First-principles data

* Sn at the fcc Rh Σ5 (310)[001] symmetric tilt GB, X_Rh substitutional at the GB, distance to GB plane 2.3 Å, one X atom per 0.91 nm²: r²SCAN (remark: this method missed its lab check) energy of the segregated solute minus that of the solute on a substitutional site in bulk Rh -0.18 eV